Calculated properties

RbLiCdO₂ (C2/m), biaxially strained by +3% in the (001) plane by HSE06 hybrid DFT -> calculated smallest direct gap 2.588 eV
Mg₃Zn₅S₅Se₃ (P3m1) by DFT-LDA -> calculated smallest direct gap 1.463 eV
CuPt-type InGaP₂, biaxially strained by +3% in the (101̄0) plane by r2SCANh -> calculated smallest direct gap 1.168 eV; vs experiment: unstrained InGaP2 (CuPt-ordered, R3m): band gap 1.8 eV (298 K, approximate, spontaneously ordered sample)
YBiO₂I₂ (P4mm), (001) in-plane biaxial strain of +3%, no out-of-plane cell relaxation by LDA (VWN) -> calculated smallest direct gap 1.827 eV
delta-gallium sesquioxide, at a pressure of 6 GPa by DFT (PBEsol) -> calculated smallest direct gap 2.815 eV; vs experiment: Ga2O3 (β, C2/m) at ambient pressure: smallest direct gap 4.9 eV (ARPES)
copper zinc tin sulphide (Cu₂ZnSnS₄) (P4̄2m), biaxially strained by -3.6% in the (001) plane by HSE06 hybrid DFT -> calculated smallest direct gap 1.244 eV, energy relative to the unstrained cell 15.47 meV/atom, mean in-plane stress, positive in tension -3.501 GPa
RbPbIrH₆ (P3m1) by TASK -> calculated smallest direct gap 3.132 eV
titanium orthosilicate (TiSiO₄) (P2/c) by LDA (VWN) -> calculated smallest direct gap 2.635 eV